Computed values

r2SCAN on HSE06 geometries run on diamond cubic Si (Fd-3m), interstitial Al, charge +2, spin 1/2, about Td symmetry, nucleus: Si with 4 Si at 2.35 to 2.36 Å, 8.18 Å from the atom with the most spin, mean of 12 alike (remark: the isotropic part lacks core polarization) finished: ²⁹Si isotropic hyperfine coupling constant = -2.37 MHz, axial component b of the ²⁹Si hyperfine tensor (A∥ = a + 2b) = -0.16 MHz
HSE06 run on β-Si3N4 (P63/m), B on Si's site next to O on N's site, charge -1, spin 1/2, on the N site with 3 Si at a mean 1.74 Å, about C1 symmetry, nucleus: Si with 4 N at 1.71 to 1.74 Å, 4.56 Å from the atom with the most spin (remark: this charge is never the stable one; the isotropic part lacks core polarization) finished: ²⁹Si isotropic hyperfine coupling constant = -44.2 MHz, axial component b of the ²⁹Si hyperfine tensor (A∥ = a + 2b) = -2.30 MHz
DD-PBE0 on HSE06 geometries run on 4H-SiC, B–H complex (B_Si–H_i), 4H polytype, charge -1, spin 1/2, on the hexagonal site of Si, about C3v symmetry, nucleus: Si with 4 C at 1.87 to 1.91 Å, 2.55 Å from the atom with the most spin, mean of 3 alike (remark: the isotropic part lacks core polarization) finished: ²⁹Si isotropic hyperfine coupling constant = -26.6 MHz, axial component b of the ²⁹Si hyperfine tensor (A∥ = a + 2b) = -1.90 MHz